We ran PBEsol on SrHfIrAl (space group F-43m) and found that its hole eff. mass (directional harmonic avg.) is 0.300 m0, its G$_{H}$ is 33.07 GPa, its E$_{VRH}$ is 90.84 GPa, its C11 is 179.3 GPa and its C12 is 89.86 GPa.